Formula & Space group & Case & Method & Remark & Result \\
\hline
1T-TiSe2 & P-3m1 & sheet, 4 layers & DFT (LDA) & - & vacuum work function 5.62 eV \\
Ta (elemental tantalum) & Im-3m & - & DFT (r2SCAN) & - & electronic density of states near the Fermi level (within about 0.4 eV) 1.252 states/eV per atom \\
PtTiSi2 & P2_1/m & - & DFT (PBE) & - & electronic density of states near the Fermi level (within about 0.2 eV) 0.322 states/eV per atom \\
ScAlO3 (scandium orthoaluminate) & R-3c & - & revPBE & - & reciprocal of the direction-averaged inverse hole effective mass 0.936 m₀ \\
Ca6As2Cl3Br3 & P-4m2 & - & DFT (PBEsol) & - & E_form -1.98 eV per atom \\
Hg2Cd4S3Se3 & P1 & neutral vacancy on the Cd sublattice (V_{Cd}) (site 4 of 4), 24 atoms per supercell & DFT (LDA) & - & calculated largest eigenvalue gap in the neighborhood of the Fermi level 0.302 eV; calculated energy gap between occupied and unoccupied states 0.000 eV \\
CuBa2HgO4 & P4/mmm & - & DFT (PBEsol) & doubtful & electronic density of states near the Fermi level (within about 0.4 eV) 0.099 states/eV per atom \\
SnZrS2Se2 & P3m1 & - & optB88-vdW & - & calculated largest eigenvalue gap in the neighborhood of the Fermi level 0.535 eV; calculated energy gap between occupied and unoccupied states 0.535 eV \\
Sb2STe2 & C2/m & - & PBEsol+D3 & doubtful: the average over energy may be far from the value at the Fermi level itself, and can even change the other way & electronic density of states near the Fermi level (within about 0.4 eV) 0.060 states/eV per atom \\
TlSbO2 & P4mm & Zn on the Tl site (Zn_{Tl}), 25% Zn-doped, at a (001) biaxial strain of -2.25% (ordered structure's axes) & revTPSS & - & total magnetic moment per cell 0.904 μ_B; largest single-site spin moment (m_max) 0.141 μ_B \\
CoNiSi4 & Pmmn & - & DFT (LDA) & - & electronic density of states near the Fermi level (within about 0.4 eV) 0.207 states/eV per atom \\
C49 TiSi2 & Cmcm & (001) surface, 8.8 Å film & DFT (LDA) & - & electronic density of states near the Fermi level (within about 0.2 eV) 0.344 states/eV per atom \\